| compound | system | method | remark | out-of-plane IR intensity per cell [km/mol] |
|---|---|---|---|---|
| (2×1)-reconstructed Si(100) surface with each dimer capped by one NH$_2$ and one H and all NH$_2$ on the same side of the row | band of the rock of NH2 bonded to Si (4 modes per cell) at the reacting site before the step N-H* + MoO2Cl2 → N-MoO2Cl* + HCl, 1.2 nm² cell | PBEsol | not checked against measurements | 0.4 |
| α-cristobalite SiO2(101) with 4.9 OCH3 per nm² | band of the antisymmetric C-H stretch of CH3 bonded to O (16 modes per cell), 1.6 nm² cell | rev-vdW-DF2 | not checked against measurements | 78 |